Calculated properties

compound	symmetry	theory	remark	excess enthalpy over a mechanical mixture of Cm Nb3AsP2 and Cm Ta3AsP2 [meV atom⁻¹]
Ta5NbAs2P4	Cm	WC	doubtful: it includes the strain energy of another functional's geometry	2.371